DFT results

Ta₃CeO₉ in #47; r²SCAN; calculated electronic band gap 0.65 eV
Sb₂Te₂S in #166; HSE; calculated electronic band gap 0.50 eV
potassium hexabromostannate in #128; HSE; calculated electronic band gap 2.63 eV
CuSeS in #198; GGA-PBE; calculated electronic band gap 0.00 eV; vs measured: CuSeS (phase not stated): band gap 0 eV (a metal, no gap)
Rb2Te in R-3; r2SCAN+rVV10; calculated electronic band gap 1.39 eV; vs measured: Rb2Te (phase not stated): band gap 3.3 eV
Na₂H₂S₃O₁₀F₂ in #18; r2SCAN+rVV10; calculated electronic band gap 6.46 eV
CaH₂B₂O₅ in #31; r2SCAN+rVV10; calculated electronic band gap 5.64 eV
Cs2YbHgF6 in Fm-3m; r²SCAN; calculated electronic band gap 0.07 eV